Computed values

formula & symmetry & system & theory & remark & result \\
\hline
monoclinic Ag$_2$MgSiSe$_3$S & Cm & Al incorporated on the Si sublattice (AlSi) & r2SCAN with HSE06 band edges & - & (0/-1) level relative to the valence band maximum 0.16 eV; (0/-1) level's depth below the conduction band minimum 1.74 eV \\
Bi2Se2S & Pnma & Pb on Bi's site, site 4c at 0.01 0.25 0.17 & r2SCAN+rVV10 with HSE06 band edges & - & (+1/-1) level relative to the valence band maximum 0.29 eV; (+1/-1) level's depth below the conduction band minimum 1.25 eV \\
monoclinic ZrO$_2$ & P2$_1$/c & Ge-F pair (Ge$_{\mathrm{Zr}}$–F$_{\mathrm{i}}$) & PBE0 & Ge_Zr–F_i(+2) can rearrange into a lower defect; Ge_Zr–F_i can rearrange into a lower defect; the host may rearrange around Ge_Zr–F_i(+2) & (+2/0) level relative to the valence band maximum 0.71 eV \\
hexagonal Ca$_3$Ge$_4$ & P6$_3$/m & Ga incorporated on the Ge sublattice (GaGe), Wyck. 6h, x/a = 0.37, y/b = 0.06, z/c = 0.25 & r2SCAN with HSE06 band edges & - & (0/-1) level relative to the valence band maximum 0.33 eV; (0/-1) level's depth below the conduction band minimum 0.37 eV \\
pseudowollastonite-type BaGeO3 & C2/c & C on O's site, site 8f at 0.11 0.31 0.75 & hybrid DFT (HSE06) & - & (+4/+3) level relative to the valence band maximum 0.86 eV; (+4/+3) level's depth below the conduction band minimum 4.55 eV; (-1/-2) level relative to the valence band maximum 4.62 eV; (-1/-2) level's depth below the conduction band minimum 0.80 eV \\
GaVO4 & C2/m & F on O's site, site 4i at 0.37 0 0.3 & r2SCAN with HSE06 band edges & further charges may be stable & (+1/0) level relative to the valence band maximum 2.92 eV; (+1/0) level's depth below the conduction band minimum 0.79 eV \\
cubic Mg$_3$ZnS$_4$ & P$\bar{4}$3m & antisite S on the Zn sublattice (SZn) & r2SCAN with HSE06 band edges & - & (+2/+1) level relative to the valence band maximum 0.36 eV; (+2/+1) level's depth below the conduction band minimum 3.74 eV; (+1/0) level relative to the valence band maximum 1.01 eV; (+1/0) level's depth below the conduction band minimum 3.09 eV; (0/-1) level relative to the valence band maximum 2.34 eV; (0/-1) level's depth below the conduction band minimum 1.76 eV \\
zircon-type BiVO$_4$ & - & O interstitial (O$_{\mathrm{i}}$) & hybrid DFT (HSE06) & - & (+1/0) level relative to the valence band maximum 0.82 eV; (+1/0) level's depth below the conduction band minimum 2.92 eV; (0/-2) level relative to the valence band maximum 2.11 eV; (0/-2) level's depth below the conduction band minimum 1.63 eV \\